Calculated properties

[DD-PBE0 on HSE06 geometries] Al1 N1, H in an interstitial position, charge 0, spin 1/2, about C3v symmetry, nucleus: Al with 4 N at 1.88 to 1.90 Å, 3.96 Å from the atom with the most spin, mean of 3 alike (remark: this charge is never the stable one): quadrupole coupling eQVzz/h of ²⁷Al = 1.76 MHz, net spin on the atom (in its Voronoi cell) = 0.012 electrons